When tungsten replacing magnesium in normal spinel Al2MgO4 is calculated with r2SCAN meta-GGA (remark: the spin is unsure), the local moment on the W atom (charge +3, in its PAW sphere) is 0.81 μB, the local moment on the W atom (charge +2, in its PAW sphere) is 1.67 μB, the local moment on the W atom (charge +1, in its PAW sphere) is 2.37 μB, the local moment on the W atom (charge 0, in its PAW sphere) is 3.02 μB and the local moment on the W atom (charge -2, in its PAW sphere) is 3.04 μB.